Y3Pt2Ga4 (110) [C2/m], thickness t = 7.9 Å; r²SCAN; average nearest-neighbour interatomic distance: 2.666 Å; vertical distance between the film's topmost and bottommost nuclei: 6.050 Å; separation of the closest pair of atoms: 2.531 Å
Ag3Cu2 [I4/mmm], (110) surface, 4.0 Å film; r²SCAN; average nearest-neighbour interatomic distance: 2.549 Å; vertical distance between the film's topmost and bottommost nuclei: 2.077 Å; separation of the closest pair of atoms: 2.335 Å
Ru5Rh (11-20) [P-6m2], thickness t = 5.4 Å; r²SCAN; average nearest-neighbour interatomic distance: 2.513 Å; vertical distance between the film's topmost and bottommost nuclei: 3.960 Å; separation of the closest pair of atoms: 2.468 Å
Fe5Co6Ga (001) [Immm], thickness t = 11.9 Å; PBEsol; average nearest-neighbour interatomic distance: 2.393 Å; vertical distance between the film's topmost and bottommost nuclei: 10.03 Å; separation of the closest pair of atoms: 2.332 Å
Ta2W3Si10 [C2/m], (100) surface, 12.5 Å film; r²SCAN; average nearest-neighbour interatomic distance: 2.589 Å; vertical distance between the film's topmost and bottommost nuclei: 12.02 Å; separation of the closest pair of atoms: 2.528 Å
Ta3WMo8 (001) [Immm], thickness t = 4.8 Å; r²SCAN; average nearest-neighbour interatomic distance: 2.591 Å; vertical distance between the film's topmost and bottommost nuclei: 3.070 Å; separation of the closest pair of atoms: 2.478 Å
La2Pd2O5 (101) [P42/m], thickness t = 8.5 Å; HSE06; average nearest-neighbour interatomic distance: 2.084 Å; vertical distance between the film's topmost and bottommost nuclei: 7.646 Å; separation of the closest pair of atoms: 1.935 Å
Sc4Au3Sn [R-3m], (10-10) surface, 6.9 Å film; r²SCAN; average nearest-neighbour interatomic distance: 2.799 Å; vertical distance between the film's topmost and bottommost nuclei: 5.415 Å; separation of the closest pair of atoms: 2.721 Å
Ru2CuAl6 [C2/m], (100) surface, 4.2 Å film; r²SCAN; average nearest-neighbour interatomic distance: 2.559 Å; vertical distance between the film's topmost and bottommost nuclei: 2.718 Å; separation of the closest pair of atoms: 2.549 Å
NbCoP [Pnma], (100) surface, 6.1 Å film; r²SCAN; average nearest-neighbour interatomic distance: 2.286 Å; vertical distance between the film's topmost and bottommost nuclei: 5.583 Å; separation of the closest pair of atoms: 2.122 Å
Ag3InGa3 (0001) [P63/mmc], thickness t = 4.7 Å; r²SCAN; average nearest-neighbour interatomic distance: 2.745 Å; vertical distance between the film's topmost and bottommost nuclei: 2.531 Å; separation of the closest pair of atoms: 2.671 Å
V8W (101) [I4/mmm], thickness t = 5.7 Å; r²SCAN; average nearest-neighbour interatomic distance: 2.454 Å; vertical distance between the film's topmost and bottommost nuclei: 4.399 Å; separation of the closest pair of atoms: 2.434 Å